First-principles data

## scandium indium aluminum oxide (ScInAl$_{2}$O$_{6}$) (space group R3, rhombohedral)
MACE-MPA-0 (machine-learned potential) results
polycrystalline transverse sound velocity: 4.401 km/s
elastic Debye temperature θ$_{D}$: 669.4 K

## Ge$_{5}$Si$_{3}$ (space group P-43m, cubic)
r2SCAN meta-GGA results
polycrystalline transverse sound velocity: 3.775 km/s
elastic Debye temperature θ$_{D}$: 444.2 K

## aluminum indium gallium arsenide (AlInGaAs$_{3}$) (space group Cc, monoclinic)
GFN1-xTB (tight binding) results
polycrystalline transverse sound velocity: 2.071 km/s
elastic Debye temperature θ$_{D}$: 241.0 K

## SrCaCd4Sb4 (space group C2/m)
MACE-MPA-0 (machine-learned potential) results
polycrystalline transverse sound velocity: 1.516 km/s
elastic Debye temperature θ$_{D}$: 162.2 K